Calculated properties

the gas-phase dissociation CHF2CHF⁻ (in loosely held pieces) → CHF2CF + H⁻ (parent molecule: 1,2,2-trifluoroethyl radical) was studied in ωB97M-V//ωB97X-D3(BJ) (remark: not checked against measurements), where its dissociation energy at 0 K equals 5.10 eV.
the gas-phase dissociation SnH3(CF3)⁺ → SnH3⁺ + CF3 was studied in ωB97M-V//ωB97X-D3(BJ) (remark: not checked against measurements), where its dissociation energy at 0 K equals 0.56 eV.
the gas-phase dissociation MnI(CO)⁻ → MnI⁻ + CO was studied in ωB97M-V//ωB97X-D3(BJ) (remark: not checked against measurements; spin-contaminated), where its dissociation energy at 0 K equals 0.15 eV.
the gas-phase dissociation AlMe2(NCO)⁺ → AlMe2 + NCO⁺ was studied in ωB97M-V//ωB97X-D3(BJ) (remark: not checked against measurements), where its dissociation energy at 0 K equals 7.74 eV.